DFT results

When Ge incorporated on the Si sublattice in Mg2Pd3Si [R-3m, No. 166] (1 in 4) is calculated with DFT-PBEsol, the substitution energy is 0.39 eV.
When Hg incorporated on the Cd sublattice (site 2 of 4) in Cd4Zn2S3Te3 [P3m1, No. 156] (1 in 12) is calculated with DFT (LDA) (remark: doubtful: it includes the strain energy of another functional's geometry), the substitution energy is 0.67 eV.
When As incorporated on the Ti sublattice in rock-salt TiC (1 in 16) is calculated with DFT-HSE06, the substitution energy is 7.40 eV.
We ran optB88-vdW on Ge incorporated on the Al sublattice in VMnFeAl [F-43m, No. 216] (1 in 8) (remark: doubtful: it includes the strain energy of another functional's geometry) and found that its substitution energy is 0.24 eV.
When O incorporated on the N sublattice (site 2 of 4) in Ta2WMo3N4 [P4mm, No. 99] (1 in 16) is calculated with DFT-HSE06, the substitution energy is -0.55 eV.
We ran DFT-PBEsol on B incorporated on the Si sublattice (site 3 of 4) in HfSi2C3 [P3m1, No. 156] (1 in 16) and found that its substitution energy is 3.13 eV.
We ran DFT-HSE06 on As incorporated on the N sublattice (next to 1 Ga, 2 Ge and 1 Zn) in Zn3Ga2Ge3N8 [P-4, No. 81] (1 in 16) (remark: doubtful: it includes the strain energy of another functional's geometry) and found that its substitution energy is 2.84 eV.
We ran MACE-MPA-0 (machine-learned potential) on Cd substituting for In in In2GaAl4P7 [Imm2] (1 in 4) and found that its substitution energy is 0.25 eV.
When Be substituting for Si in Hf2Si [I4/mcm] (1 in 8) is calculated with DFT-r2SCAN, the substitution energy is 2.09 eV.
We ran DFT-r2SCAN on Zr substituting for W in hexagonal WC [P-6m2] (1 in 18) and found that its substitution energy is 1.06 eV.
We ran PET-MAD-S 1.6 (machine-learned potential) on Pb substituting for Mo in Mo3Ni [Pm-3n] (1 in 24) and found that its substitution energy is 1.73 eV.
When In incorporated on the Si sublattice in Cu2SiSSe2 [Cmc2_1, No. 36] (1 in 6) is calculated with DFT-r2SCAN, the substitution energy is -0.18 eV.
We ran PET-OMat-S (machine-learned potential) on B incorporated on the Si sublattice in BaAg2SiSTe3 [Cm, No. 8] (1 in 4) and found that its substitution energy is 1.03 eV.
When Na incorporated on the K sublattice in RbKMg2H6 [P4/mmm, No. 123] (1 in 4) is calculated with DFT-r2SCAN, the substitution energy is 0.49 eV.
When As incorporated on the Te sublattice (site 3 of 5) in a sheet of In2Ga4Te5Se (1 in 15) is calculated with r2SCAN+D4, the substitution energy is 1.45 eV.
We ran DFT-r2SCAN on Tl incorporated on the In sublattice in La3In4Ge [I4/mcm, No. 140] (1 in 16) and found that its substitution energy is 0.23 eV.
We ran DFT-PBEsol on Al incorporated on the Cd sublattice (site 2 of 2) in Mg2Cd3S5 [R-3m, No. 166] (1 in 9) (remark: doubtful) and found that its substitution energy is -0.46 eV.
When Zn substituting for B in AgBC4N4 [P-43m] (1 in 4) is calculated with MACE-MPA-0 (machine-learned potential), the substitution energy is 2.17 eV.
When V substituting for S in tavorite LiFeSO4F [P-1] (1 in 4) is calculated with DFT-PBEsol, the substitution energy is -3.91 eV.
We ran DFT-r2SCAN on S incorporated on the Se sublattice (next to 4 Zn) in CdZn3Se4 [P-4m2, No. 115] (1 in 16) and found that its substitution energy is -0.20 eV.
When Y incorporated on the vanadium sublattice in zircon-type ScVO4 (1 in 6) is calculated with rSCAN (remark: doubtful: it includes the strain energy of another functional's geometry), the substitution energy is 2.97 eV.
We ran BEEF-vdW on Cu incorporated on the Ag sublattice in W4Ag [I4/m, No. 87] (1 in 5) and found that its substitution energy is -0.79 eV.
When Se incorporated on the Sb sublattice (site 2 of 2) in Sc4AsSb3 [Cmmm, No. 65] (1 in 12) is calculated with r2SCAN+D3(BJ) (remark: doubtful: it includes the strain energy of another functional's geometry), the substitution energy is -1.77 eV.
When Tl incorporated on the Sn sublattice (next to 1 Ge and 3 Sn) in Sn5Ge4Si3 [Cm, No. 8] (1 in 15) is calculated with DFT-r2SCAN, the substitution energy is 0.72 eV.
We ran DFT-r2SCAN on Cu incorporated on the Pb sublattice (site 3 of 3) in Pb3Sn2S4Se [C2, No. 5] (1 in 15) and found that its substitution energy is 1.23 eV.
When Pb incorporated on the Mg sublattice in MgZr2In [P4/mmm, No. 123] (1 in 8) is calculated with DFT-PBEsol, the substitution energy is -0.33 eV.
When Ti substituting for Sc (13-fold site) in Sc3Ge2 [R-3] (1 in 18) is calculated with optB88-vdW (remark: doubtful: it includes the strain energy of another functional's geometry), the substitution energy is 0.62 eV.
We ran DFT-HSE06 on Te incorporated on the S sublattice in Y4SnN2S [P-6m2, No. 187] (1 in 4) and found that its substitution energy is 2.53 eV.
When Cs incorporated on the Rb sublattice in RbKAuSb [P2_1/m, No. 11] (1 in 8) is calculated with AM05 (remark: doubtful: it includes the strain energy of another functional's geometry), the substitution energy is -0.14 eV.
When W incorporated on the Hf sublattice (13-fold site) in Hf5Te4 [I4/m, No. 87] (1 in 15) is calculated with DFT (LDA) (remark: doubtful: it includes the strain energy of another functional's geometry), the substitution energy is 1.95 eV.
When Sr incorporated on the Sc sublattice (next to 2 As, 3 P and 1 Sb) in Sc6P3As2Sb [P-1, No. 2] (1 in 18) is calculated with DFT-HSE06, the substitution energy is 1.88 eV.
We ran optB86b-vdW on As incorporated on the Sn sublattice in rutile SnO2 (1 in 8) (remark: doubtful: it includes the strain energy of another functional's geometry) and found that its substitution energy is 2.68 eV.